Computed values

Q: What does EAM (force field) give for Pd<sub>2</sub>Pt<sub>3</sub> in I4/mmm, #139 (remark: without LO-TO splitting)?
A: The highest Γ-point phonon frequency is 186 cm^-1.

Q: What does r2SCAN+D3(BJ)-ATM give for RhHfAs in P-62m, #189?
A: The heat of formation is -1.02 eV/atom.